We ran r²SCAN+rVV10 on ordered CdS$_{0.8}$Se$_{0.2}$(100) (I$\bar{4}$) (4.6 Å slab) and found that its ionization potential is 6.31 eV.

We ran PBEsol on a film with its surfaces parallel to the (100) planes of CuAgBaSb$_{2}$ (thickness t ≈ 7 Å (ordered-cell indices), Au substitution at the outermost Cu sites) and found that its mean distance to the closest neighbouring atom is 2.832 Å, its thickness t measured between outermost atomic centres is 5.282 Å and its nearest-neighbour distance from a substitution site to the rest of the slab is 2.676 Å.

When HgP2 (Cm) is calculated with PBEsol (remark: doubtful: it relaxed to a cell whose proportions differ from the given one's by over 8%), the atomic volume is 21.8 Å³ per atom.

When a Bi$_{Si}$ center in Cu$_{2}$SiSe$_{3}$ (Cmc2$_{1}$) (1 of 6 replaced) is calculated with PBEsol, the substitution energy is 1.15 eV.